{"compound": "clean (0001)-oriented β-Si3N4 slab", "system": "etch step CF4(g) → CF2 (on 1 N) + 2 F (each on 1 Si), with the surface's Si-N formed (CF4 breaking its C-F bond), cell area 1.50 nm²", "method": "rev-vdW-DF2//r2SCAN+rVV10", "remark": "not checked against measurements; the surface is metastable, as it has a lower form", "activation barrier (from the adsorbed state) [eV]": 0.39, "transition-state energy (relative to the separated reactants) [eV]": 0.16, "reverse barrier [eV]": 4.87, "overall barrier (largest rise from any state to a later one) [eV]": 0.39}
{"compound": "germanium (100)-(2×1) whose dimers each hold one SH and one hydrogen, with all SH on the same side of the row", "system": "etch step (*Ge)2(*GeH)Ge(SH) + H2O(g) → (*Ge)2(*GeH)Ge(OH) + H2S(g) (H2O replacing SH), site Ge coordinated initially by S (2.26 Å) plus Ge (2.45, 2.46, 2.50 Å), 1.28 nm² surface cell", "method": "ωB97M-V//r2SCAN+rVV10", "remark": "r2SCAN+rVV10 missed its lab check on barriers", "activation barrier (from the adsorbed state) [eV]": 1.31, "transition-state energy (relative to the separated reactants) [eV]": 0.90, "reverse barrier (from the adsorbed products) [eV]": 0.66}
{"compound": "H-covered Si(111)", "system": "reaction GeCl4(g) + H* → GeCl3* + HCl(g) (exchange with a surface group; the two bonds swap partners) at a surface Si atom, 1.15 nm² cell", "method": "HSE06-D3(BJ)//r2SCAN+rVV10 with a CCSD(T) cluster correction", "remark": "not checked against measurements", "activation barrier (from the adsorbed state) [eV]": 2.54, "transition-state energy (relative to the separated reactants) [eV]": 2.15, "reverse barrier (from the adsorbed products) [eV]": 2.70, "overall barrier (largest rise from any state to a later one, desorption included) [eV]": 2.54}
{"compound": "diamond(111), with one F on each top C atom", "system": "etch step (*C)3CF + F(g) → (*C)2CF2 + *C• (F• breaking the C-C back bond), 0.88 nm² cell", "method": "RPBE//r2SCAN+rVV10", "remark": "r2SCAN+rVV10 missed its lab check on barriers; semilocal DFT tends to lower or remove radicals' barriers", "activation barrier (from the adsorbed state) [eV]": 5.96, "transition-state energy (relative to the separated reactants) [eV]": 5.94}